DFT results

Bi1 O7 Sb1 Y2 [C222_1] by r2SCAN → crystallographic density Dx 6.83 g/cm³, formation energy with respect to competing phases -5 meV atom⁻¹, atomisation energy per atom 5.62 eV per atom
Au1 B1 Ge30 Ni26 Pt5 Sn1 [Pm] by r2SCAN → crystallographic density Dx 9.32 g/cm³, formation energy with respect to competing phases 42 meV atom⁻¹, atomisation energy per atom 4.61 eV per atom, total DOS at the Fermi energy 0.28 per eV per atom
cubic perovskite SrTaO3 [Pm-3m] by r2SCAN → crystallographic density Dx 8.02 g/cm³, formation energy with respect to competing phases 74 meV atom⁻¹, atomisation energy per atom 6.78 eV per atom, total DOS at the Fermi energy 0.22 per eV per atom
Ca1 Mg1 O7 Si2 Sr1 [Cmm2] by r2SCAN → crystallographic density Dx 3.35 g/cm³, formation energy with respect to competing phases 12 meV atom⁻¹, atomisation energy per atom 6.13 eV per atom
B2 Co2 Ru1 Sm1 [Cmmm] by r2SCAN → crystallographic density Dx 9.18 g/cm³, total DOS at the Fermi energy 0.49 per eV per atom
Ba4 Ca8 F3 H21 [P321] by r2SCAN → crystallographic density Dx 3.03 g/cm³, formation energy with respect to competing phases 56 meV atom⁻¹, atomisation energy per atom 3.18 eV per atom
Ga1 H3 Se1 Si4 [P2_1/m] by r2SCAN → crystallographic density Dx 2.04 g/cm³, formation energy with respect to competing phases 48 meV atom⁻¹, atomisation energy per atom 3.56 eV per atom
CuO2 [Pbca] by r2SCAN+U+rVV10 → crystallographic density Dx 5.51 g/cm³, formation energy with respect to competing phases 128 meV atom⁻¹
Cu1 In1 Pt2 Sn2 Ti3 [Imm2] by r2SCAN → crystallographic density Dx 9.10 g/cm³, formation energy with respect to competing phases 38 meV atom⁻¹, atomisation energy per atom 4.90 eV per atom
Cs1 I1 Sn15 Te15 [P1] by r2SCAN+rVV10 → crystallographic density Dx 6.15 g/cm³, formation energy with respect to competing phases 52 meV atom⁻¹, atomisation energy per atom 3.19 eV per atom
Mg1 S4 Sb2 [C2/m] by r2SCAN → crystallographic density Dx 3.51 g/cm³, formation energy with respect to competing phases -11 meV atom⁻¹, atomisation energy per atom 3.37 eV per atom
Fe1 Tc2 [I4/mmm] by OFR2 → crystallographic density Dx 10.46 g/cm³, total DOS at the Fermi energy 0.90 per eV per atom
Co1 Ir2 W1 [Cmcm] by r2SCAN → crystallographic density Dx 19.03 g/cm³, formation energy with respect to competing phases 25 meV atom⁻¹, atomisation energy per atom 6.99 eV per atom, total DOS at the Fermi energy 0.49 per eV per atom
HoPdSb [F-43m] by r2SCANh → crystallographic density Dx 9.41 g/cm³, formation energy with respect to competing phases -178 meV atom⁻¹
HfSiS [P4/nmm] by r2SCAN → crystallographic density Dx 7.94 g/cm³, formation energy with respect to competing phases -74 meV atom⁻¹, atomisation energy per atom 5.92 eV per atom, total DOS at the Fermi energy 0.12 per eV per atom
Bi1 Pb1 Rh1 [Fmmm] by r2SCAN → crystallographic density Dx 12.64 g/cm³, formation energy with respect to competing phases 92 meV atom⁻¹, atomisation energy per atom 3.59 eV per atom, total DOS at the Fermi energy 0.59 per eV per atom
F6 Ir1 N1 O2 [Cmmm] by r2SCAN+rVV10 → crystallographic density Dx 4.70 g/cm³, formation energy with respect to competing phases -51 meV atom⁻¹, atomisation energy per atom 3.61 eV per atom
Ca1 O4 Sc1 Tb1 [P2_12_12_1] by r2SCAN → crystallographic density Dx 5.43 g/cm³, formation energy with respect to competing phases 45 meV atom⁻¹
In3 P4 Tl1 [I-42m] by r2SCAN+rVV10 → crystallographic density Dx 5.39 g/cm³, formation energy with respect to competing phases 54 meV atom⁻¹, atomisation energy per atom 3.28 eV per atom
Ge1 O12 Sr4 Ti3 [P4/m] by HSEsol → crystallographic density Dx 5.57 g/cm³, formation energy with respect to competing phases 2 meV atom⁻¹
As4 Ga2 Si1 Zn1 [I-42m] by r2SCAN → crystallographic density Dx 5.00 g/cm³, formation energy with respect to competing phases 1 meV atom⁻¹, atomisation energy per atom 3.28 eV per atom
calcium oxide [I4/m] by r2SCAN → crystallographic density Dx 3.08 g/cm³, formation energy with respect to competing phases 107 meV atom⁻¹, atomisation energy per atom 5.57 eV per atom [lab value: CaO (Fm-3m): cohesive energy 5.5 eV per atom (from formation heats); CaO (cubic, Fm-3m): density 3.34 g/cm³ (298 K)]
La3 O5 Te1 Y1 [P3m1] by r2SCAN → crystallographic density Dx 6.39 g/cm³, formation energy with respect to competing phases 125 meV atom⁻¹, atomisation energy per atom 6.65 eV per atom
Ca3 Co6 La2 [R-3m] by r2SCAN+rVV10 → crystallographic density Dx 4.79 g/cm³, formation energy with respect to competing phases 73 meV atom⁻¹, atomisation energy per atom 4.04 eV per atom, total DOS at the Fermi energy 0.40 per eV per atom
Fe3 La7 Mg1 Mn4 O24 [R3] by r2SCAN+U → crystallographic density Dx 6.35 g/cm³, formation energy with respect to competing phases 9 meV atom⁻¹
Al2 C1 S1 [P-3m1] by r2SCAN+rVV10 → crystallographic density Dx 2.64 g/cm³, formation energy with respect to competing phases -27 meV atom⁻¹, atomisation energy per atom 5.30 eV per atom
C7 Ti8 [P-1] by r2SCAN → crystallographic density Dx 4.77 g/cm³, formation energy with respect to competing phases -5 meV atom⁻¹, atomisation energy per atom 7.04 eV per atom, total DOS at the Fermi energy 0.20 per eV per atom
N2 Ti1 Zr1 [R-3m] by PBEsol → crystallographic density Dx 6.57 g/cm³, formation energy with respect to competing phases 52 meV atom⁻¹, total DOS at the Fermi energy 0.38 per eV per atom
Al1 Cd7 P16 [P1] by r2SCANh → crystallographic density Dx 3.96 g/cm³
IrPt3Ge4 [P21/m] by r2SCAN → crystallographic density Dx 13.74 g/cm³, formation energy with respect to competing phases 0 meV atom⁻¹, atomisation energy per atom 5.42 eV per atom, total DOS at the Fermi energy 0.25 per eV per atom
S1 Ta3 [P4/nmm] by r2SCAN+rVV10 → crystallographic density Dx 13.85 g/cm³, formation energy with respect to competing phases 32 meV atom⁻¹, atomisation energy per atom 7.56 eV per atom, total DOS at the Fermi energy 0.56 per eV per atom
Pd5Al4Sn2 [P-3m1] by r2SCAN → crystallographic density Dx 8.06 g/cm³, formation energy with respect to competing phases 94 meV atom⁻¹, atomisation energy per atom 4.43 eV per atom, total DOS at the Fermi energy 0.32 per eV per atom